{"formula": "polar o-Hf0.5Zr0.5O2 with 6.25% of the cations replaced by Ba and 3.12% of the O sites left vacant as compensation", "case": "(001) film, biaxial strain ε = 0%, one Hf15Zr15Ba2O62 quasirandom cell, lowest-lying unconstrained +P to −P path found, 32 f.u.", "xc": "HSE06 on r2SCAN+rVV10 geometries", "computed band gap (at the transition state) [eV]": 5.45}
{"formula": "In-Y codoped zincblende AlN with 12.5% and 12.5% of the cations replaced, respectively", "case": "zero external stress, random alloy modelled by one Al36In6Y6N48 SQS", "xc": "LDA", "remark": "the same calculation in HSE06 missed its lab check", "computed band gap (counting any defect levels) [eV]": 2.65}
{"formula": "Pbcn-phase HfO2 with Al and Ta substituting 6.25% and 6.25% of the cations, respectively", "case": "epitaxial constraint: polar phase (001), biaxial strain 0%, orientation of lowest energy for this phase, 1 SQS, Hf28Al2Ta2O64", "xc": "HSE06 on r2SCAN+rVV10 geometries", "remark": "not checked against measurements", "computed band gap (counting any defect levels) [eV]": 5.62}
{"formula": "wurtzite AlN co-doped with Be (4.17% of cation sites) and Ge (4.17% of cation sites)", "case": "σ = 0, Al44Be2Ge2N48 SQS (one configuration), homogeneous P reversal, wurtzite → h-BN-like → inverted wurtzite", "xc": "HSE06 on r2SCAN+rVV10 geometries", "computed band gap (at the transition state) [eV]": 4.19}
{"formula": "Nd/Al co-doped SrTiO3 perovskite (3 Nd replacing Sr and 3 Al replacing Ti per 8 f.u.)", "case": "one SQS realization, zero-stress geometry, s.g. P1", "xc": "HSE06 on r2SCAN+rVV10 geometries", "remark": "not checked against measurements; 4f levels left out", "computed band gap [eV]": 3.53}
{"formula": "Pbcn-phase HfO2 with Ba and Mo substituting 6.25% and 6.25% of the cations, respectively", "case": "zero external stress, random alloy modelled by one Hf28Ba2Mo2O64 SQS", "xc": "HSE06 on r2SCAN+rVV10 geometries", "remark": "not checked against measurements", "computed band gap (counting any defect levels) [eV]": 3.43}
{"formula": "HfO2 with the monoclinic P21/c structure and dual cation substitution by Y (12.5%) and W (6.25%)", "case": "zero external stress, random alloy modelled by one Hf26Y4W2O64 SQS", "xc": "HSE06 on r2SCAN+rVV10 geometries", "remark": "not checked against measurements", "computed band gap (counting any defect levels) [eV]": 3.76}
{"formula": "(Be, Sn) co-doped layered hexagonal GaN with 12.5% Be and 12.5% Sn on the cation sites, layers held flat", "case": "zero external stress, random alloy modelled by one Ga36Be6Sn6N48 SQS", "xc": "HSE06 on r2SCAN+rVV10 geometries", "remark": "this method missed its lab check", "computed band gap (counting any defect levels) [eV]": 1.70}
{"formula": "an antiparallel bilayer of MgCl2 on ZrS2 in AbC BaC stacking", "case": "sites lettered from the bottom, anions in capitals, strained to a common lattice", "xc": "rev-vdW-DF2 with spin-orbit coupling", "remark": "not checked against measurements", "computed band gap [eV]": 1.03}
{"formula": "ZnO, layered hexagonal, buckling suppressed by constraint, In dopant on 8.33% and compensating V_cation on 4.17% of cation sites", "case": "zero external stress, random alloy modelled by one Zn42In4O48 SQS", "xc": "r2SCAN+rVV10", "remark": "the same calculation in HSE06 missed its lab check", "computed band gap (counting any defect levels) [eV]": 1.23}
{"formula": "zinc blende Al0.67Sc0.33N with Zn on 4.17% of the cation sites and O on 4.17% of the anion sites", "case": "stress-free, one quasi-random Al30Sc16Zn2N46O2 cell", "xc": "HSE06 on r2SCAN+rVV10 geometries", "remark": "this method missed its lab check", "computed band gap (counting any defect levels) [eV]": 3.81}
{"formula": "wurtzite ZnO with 8.33% Mn on the cation sublattice", "case": "zero external stress, single Zn44Mn4O48 SQS cell, lowest-lying free (unconstrained) switching path found, 48-f.u. cell", "xc": "HSE06 on r2SCAN+rVV10 geometries", "remark": "a structure has almost no gap, so the k-mesh may be too coarse", "computed band gap (at the transition state) [eV]": 1.56}